Simulation summary

Formula & Space group & Theory & Result \\
\hline
ordered In₀.₅Ga₀.₅As & P4/mmm & MS-B86bl & DOS within ~0.4 eV of E_F 0.505 states/eV per atom; mixing energy relative to InAs and GaAs in the Fm-3m structure 43.26 meV per atom \\
Zn₂Cr₃O₈ & C2/m & rMS-RPBEl & DOS within ~0.4 eV of E_F 0.319 states/eV per atom; spin polarisation near the Fermi level 100 %; maximum local spin moment 2.196 Bohr magnetons \\